First-principles data

* rutile TiO2 with 2 Y for Ti and 1 Mo for Ti in 16 formula units, lowest arrangement found, stress-free, space group P1: r²SCAN+rVV10 (remark: not checked against measurements; the rutile cell is partly reconstructed; the rutile cell can't hold a distortion that may lower it) effective coordination number of Y 6, largest displacement of Y from its ideal site 0.32 Å, mean bond length of Mo 1.878 Å, shortest bond of Mo 1.799 Å, effective coordination number of Mo 5.3, largest displacement of Mo from its ideal site 0.16 Å
* polar orthorhombic (Pca21) ZrO2 with Y on 6.25% of the cation sites and Cl on 3.12% of the anion sites, stress-free, one quasi-random Zr30Y2O62Cl2 cell: r²SCAN+rVV10 effective coordination number of Y 6.5, mean bond length of Y 2.280 Å, effective coordination number of Zr 6.6, mean bond length of Zr 2.151 Å, effective coordination number of O 3.4, mean bond length of O 2.153 Å
* Y,F-codoped polar orthorhombic Hf₀.₅Zr₀.₅O₂ (Pca2₁) with Y on 12.5% of cation sites and F on 6.25% of anion sites, zero stress, one Hf₁₄Zr₁₄Y₄O₆₀F₄ special quasirandom structure (SQS): r²SCAN+rVV10 effective coordination number of Y 6.9, mean bond length of Y 2.257 Å, effective coordination number of Hf 6.7, mean bond length of Hf 2.132 Å, effective coordination number of Zr 6.6, mean bond length of Zr 2.145 Å
* monoclinic (P21/c) Hf0.5Zr0.5O2 with Y on 6.25% of the cation sites and P on 6.25% of the cation sites, stress-free, one quasi-random Hf14Zr14Y2P2O64 cell: r²SCAN+rVV10 effective coordination number of Y 6.0, mean bond length of Y 2.234 Å, effective coordination number of Hf 6.4, mean bond length of Hf 2.114 Å, effective coordination number of Zr 6.5, mean bond length of Zr 2.135 Å
* antipolar orthorhombic (Pbca) ZrO2 with Y on 6.25% of the cation sites and W on 3.12% of the cation sites, stress-free, one quasi-random Zr29Y2WO64 cell: r²SCAN+rVV10 effective coordination number of Y 6.9, mean bond length of Y 2.269 Å, effective coordination number of Zr 6.8, mean bond length of Zr 2.149 Å, effective coordination number of W 6.6, mean bond length of W 1.982 Å